| Compound | Space group | System | Method | Remark | Surface energy [J/m2] |
|---|---|---|---|---|---|
| tetragonal CaMnSb2 | #129 | (101)-oriented surface, film 4.0 angstroms in thickness | r2SCAN meta-GGA | not the ground state; doubtful: it includes the strain energy of another functional's geometry | 0.56 |
| hexagonal RuZn2Si | #194 | (10-10)-oriented surface, film 3.4 angstroms in thickness | BEEF-vdW | doubtful: it includes the strain energy of another functional's geometry | 1.43 |
| tetragonal CaNiSi3 | #107 | (100)-oriented surface, film 6.1 angstroms in thickness | PET-OMat-S (machine-learned potential) | - | 0.95 |
| monoclinic CaMg3Zn | #11 | (010)-oriented surface, film 8.5 angstroms in thickness | DFT (PBEsol) | - | 0.78 |
| ZrNiSi2 | Cmcm | (001) surface, 3.8 Å film | HSE06 hybrid DFT | doubtful: it includes the strain energy of another functional's geometry | 1.70 |
| monoclinic IrTe5 | #12 | (010)-oriented surface, film 6.1 angstroms in thickness | DFT (PBEsol) | - | 0.53 |
| tetragonal Co2TlSe2 | #139 | (101)-oriented surface, film 7.3 angstroms in thickness | DFT-LDA | doubtful: it includes the strain energy of another functional's geometry | 0.64 |
| LaYAgZn | P4mm | (110) surface, 7.7 Å film | r²SCAN+SOC | doubtful: it includes the strain energy of another functional's geometry | 0.98 |
| trigonal PtAg | #164 | (10-11)-oriented surface, film 9.3 angstroms in thickness | DFT (PBEsol) | - | 1.70 |
| Be2HgZnTe4 | P3m1 | (11-20) surface, 8.3 Å film | HSE06 hybrid DFT | - | 0.13 |
| tetragonal lithium scandium tetrafluoride (LiScF4) | #88 | (001)-oriented surface, film 10.0 angstroms in thickness | DFT (PBEsol) | - | 0.41 |
| tetragonal GaBi2 | #139 | (110)-oriented surface, film 13.2 angstroms in thickness | MACE-MPA-0 (machine-learned potential) | - | 0.23 |
| Mg4IrPtIn2 | P-6m2 | (11-20) surface, 11.5 Å film | PET-OMAD-S (machine-learned potential) | - | 1.06 |
| monoclinic CaGaI3 | #12 | (110)-oriented surface, film 19.4 angstroms in thickness | DFT-LDA | doubtful: it includes the strain energy of another functional's geometry | 0.25 |
| trigonal Sc3GeS2 | #164 | (11-20)-oriented surface, film 3.7 angstroms in thickness | HSE12+SOC | doubtful: it includes the strain energy of another functional's geometry | 1.13 |
| monoclinic Au3CuIn | #14 | (001)-oriented surface, film 8.3 angstroms in thickness | DFT-LDA | doubtful: it includes the strain energy of another functional's geometry | 1.49 |